{"compound": "R-niobium pentoxide", "method": "PBE+D3(BJ)", "E − E(Pbam) [meV/atom]": 36.92}